Calculated properties

Within r²SCAN+rVV10, tetragonal Bi2Sr2Ba2O (space group I4/mmm) is found to have an average on-site harmonic force constant for barium of 52 N/m, an average on-site harmonic force constant for strontium of 79 N/m, an average on-site harmonic force constant for bismuth of 63 N/m and an average on-site harmonic force constant for oxygen of 65 N/m.

Within DFT-r2SCAN, pyrite-type PdN2 (space group Pa-3) is found to have an average on-site harmonic force constant for palladium of 162 N/m and an average on-site harmonic force constant for nitrogen of 398 N/m.